Computed values

With DFT (r2SCAN), we obtain for a P_N-Li_i pair in GaN (charge state +1) a Bader effective charge of an individual N atom at a distance of 3.2 Å from the defect center of -1.66 e, a Bader effective charge of an individual Ga atom at a distance of 3.3 Å from the defect center of 1.46 e, a Ga Bader charge (mean of 2 atoms, 3.5 Å from defect centre) of 1.59 e and a Bader effective charge of an individual N atom at a distance of 3.9 Å from the defect center of -1.61 e.